Calculated properties

KNb4O6 [P4/mmm] | r²SCAN | reflectance dip wavelength 510 nm | reflectance R(λ_dip) 36 %
YGaGe [P3m1] | r²SCAN | reflectance dip wavelength 540 nm | reflectance R(λ_dip) 46 %
BaMgAgAl [R3m] | r²SCAN | reflectance dip wavelength 480 nm | reflectance R(λ_dip) 38 %
Y6N5 [C2/m] | r²SCAN | reflectance dip wavelength 630 nm | reflectance R(λ_dip) 18 %
CsCl-type LaHg [Pm3̄m] | r²SCAN | reflectance dip wavelength 700 nm | reflectance R(λ_dip) 59 %
SrPd₃AgIn [P6̄m2] | r²SCAN | reflectance dip wavelength 730 nm | reflectance R(λ_dip) 55 %
Zr6Rh5Ir [Immm] | r²SCAN | reflectance dip wavelength 490 nm | reflectance R(λ_dip) 36 %
HfTaNb₂C₄ [P2/m] | r²SCAN | reflectance dip wavelength 470 nm | reflectance R(λ_dip) 31 %
SrRh2B2 [Fddd] | r²SCAN | reflectance dip wavelength 670 nm | reflectance R(λ_dip) 44 %
Ca₃Au₄Sn₂ [C2/m] | r²SCAN | reflectance dip wavelength 570 nm | reflectance R(λ_dip) 52 %
Sr₂RhPt [Amm2] | r²SCAN | reflectance dip wavelength 520 nm | reflectance R(λ_dip) 38 %
ZrRh₄Zn₂Al [P4/mmm] | r²SCAN | reflectance dip wavelength 660 nm | reflectance R(λ_dip) 48 %
La₂Pd₃Cu [Pmm2] | r²SCAN | reflectance dip wavelength 710 nm | reflectance R(λ_dip) 43 %
quaternary Heusler MnFeCoGa | r²SCAN | reflectance dip wavelength 450 nm | reflectance R(λ_dip) 48 %
Cr2As [P-62m] | r²SCAN | reflectance dip wavelength 490 nm | reflectance R(λ_dip) 42 %
La₃In₃AlGe₂ [P6̄2m] | r²SCAN | reflectance dip wavelength 630 nm | reflectance R(λ_dip) 52 %